- pyrite FeS₂, (001)-oriented surface, 10.6 Å film: PET-OMat-S (machine-learned potential) surface energy 0.97 J/m²
- β-Sn₃N₄, (0001)-oriented surface, 6.9 Å film: PBE electron affinity 5.54 eV
- AgAlSSe (No. 9): HSE03 computed smallest direct gap 2.344 eV
- Cd2SeS (Cm): Stillinger-Weber (force field) volume 26.2 Å³ per atom
- C15 YIr2 (Fd-3m), Ni substituting for Ir, 1 in 16: r²SCAN density of states within about 0.4 eV of the Fermi level 0.667 states/eV per atom
- ordered Sn₀.₅Ge₀.₅O₂ (No. 65), (010)-oriented surface, 10.0 Å film: HSE06 computed band gap 2.20 eV
- Na₄SiGeS₆ (No. 8): PBE computed band gap 2.31 eV
- TiMoP₂ (No. 44), (010)-oriented surface, 4.9 Å film: LDA work function 4.65 eV